DFT results

## monoclinic HfO2 [P21/c], C on O's site next to Zr on Hf's site, charge -1, spin 1/2, on the O site with 4 Hf at a mean 2.20 Å, about C1 symmetry, nucleus: Hf with 6 O at 2.04 to 2.27 Å and 1 C at 2.27 Å, 2.27 Å from the atom with the most spin
DD-PBE0 on HSE06 geometries results
remark: this charge is never the stable one; the isotropic part lacks core polarization
A_iso(¹⁷⁷Hf): 122 MHz
dipolar ¹⁷⁷Hf hyperfine coupling constant T (A∥ = a_iso + 2T): 16.8 MHz